Computed values

Compound  System  Theory  Remark  Initial-state ΔBE(O 1s) vs. the O mean in the defect-free film [eV]  Change in the atom's initial-state O 1s binding energy on introducing the defect [eV]
amorphous InGaZnO4  O atom (bonded to 3 In; 2.75 Å from the defect) at an O vacancy holding one H (charge +1; as H on metal; the missing O was bonded to 1 In and 3 Ga; nearest metals Ga at 2.0 Å, Ga at 2.3 Å, Ga at 2.4 Å, In at 2.5 Å and Ga at 3.7 Å)  DFT-r2SCAN  not checked against measurements; a learned potential made the glass; without the cell's charged background, about 0.2 eV higher per unit of positive charge; with the core hole its sign may differ  -0.51  0.05